First-principles data

With HSE06 hybrid DFT, we obtain for the Zr_Hf–Sc_Hf pair in HfO₂ [Pca2₁] (charge 0, spin 1/2, about C1 symmetry, nucleus: Hf with 7 O at 2.02 to 2.25 Å, 2.25 Å from the atom with the most spin) (remark: the electron may be partly the host's own; the isotropic part lacks core polarization) a ¹⁷⁷Hf isotropic hyperfine parameter a_iso of -14.9 MHz and an axial part (A∥ − A_iso)/2 of the ¹⁷⁷Hf hyperfine tensor of -0.72 MHz.